Calculated properties

r²SCAN+rVV10 gives the reaction O-H* + O-Ti(NEtMe)3* → (O)2Ti(NEtMe)2* + HNEtMe (later ligand exchange; following O-H* + Ti(NEtMe)4 → O-Ti(NEtMe)3* + HNEtMe; the grafted Ti is bonded to one O of the surface) on OH-terminated anatase TiO2(001) with 4.7 terminal OH groups per nm² (1.28 nm² cell) (remark: may be largely strain; the starting surface has a lower form) a new Ti-O bond length in the product of 1.88 Å.